Within PBEsol, GaAlS₃ (R3̄, rhombohedral) is found to have a density of 3.658 g/cm3, a mean NN distance of 2.373 Å, a cell parameter a of 6.075 Å, a c-axis length of 16.44 Å and an average S-site bond length (4 nearest neighbors) of 2.434 Å.